Simulation summary

* Hf4PtSe6Te4 [No. 156], neutral Se vacancy (site 2 of 6), 45-atom cell: r2SCAN+SOC density of electronic states g(E) within roughly 0.4 eV on either side of the Fermi level 0.282 states/eV per atom